formula; symmetry; functional; result
Ag3PdBa2; Fmmm; r2SCAN meta-GGA; "mean Bader effective charge QB of Ba 1.29 e; mean Bader effective charge QB of Pd -0.89 e; mean Bader effective charge QB of Ag -0.56 e"
TiTa2Ir; P42/mmc; r2SCAN meta-GGA; "density of states at the Fermi energy including spin-orbit interaction 0.57 per eV per atom; atomization energy per atom with SOC 7.11 eV per atom"